Simulation summary

Q: What does HSE06 give for Mg_Al in α-Al2O3 (space group R-3c) (charge 0, spin 1/2, about C1 symmetry, nucleus: Al with 6 O at 1.83 to 1.98 Å, 1.87 Å from the atom with the most spin) (remark: the isotropic part lacks core polarization)?
A: The smallest-magnitude principal value of the ²⁷Al hyperfine tensor is -22.5 MHz, the intermediate-magnitude principal value of the ²⁷Al hyperfine tensor is -25.1 MHz and the principal ²⁷Al hyperfine coupling of largest magnitude is -25.6 MHz.

Q: What does HSE06 give for N_i in AlN (charge +1, spin 1, about Cs symmetry, nucleus: Al with 4 N at 1.87 to 1.90 Å, 4.46 Å from the atom with the most spin, mean of 2 alike) (remark: the isotropic part lacks core polarization)?
A: The smallest-magnitude principal value of the ²⁷Al hyperfine tensor is 2.39 MHz, the intermediate-magnitude principal value of the ²⁷Al hyperfine tensor is 2.46 MHz and the principal ²⁷Al hyperfine coupling of largest magnitude is 3.94 MHz.